Calculations on ordered Hf0.5Zr0.5O2 (space group #65) with PBE0 yield a calculated band gap of 6.14 eV.
With HSE, we obtain for YAgO2 (space group #13) a calculated band gap of 3.03 eV.
Calculations on tellurium diiodide (TeI2) (space group #58) with HSE yield a calculated band gap of 1.12 eV.
With HSE, we obtain for CuNiV2O7 (space group #14) a calculated band gap of 3.21 eV.